Simulation summary

hexagonal RbPb2PBr2 (P-6m2, No. 187), Ge_P, sublattice concentration 1/4 by DFT-LDA (remark: doubtful: the moment doesn't fit the electron count, so bands are partly filled on this k-mesh) → calculated widest band gap in the vicinity of the Fermi level 0.257 eV, calculated electronic gap between occupied and empty levels 0.000 eV
monoclinic ordered Ge2.5Sn0.5N4 (Pm, No. 6), Sn_Ge× (site 2 of 5), simulation box of 28 atoms by hybrid DFT (HSE06) → calculated widest band gap in the vicinity of the Fermi level 2.704 eV, calculated electronic gap between occupied and empty levels 2.704 eV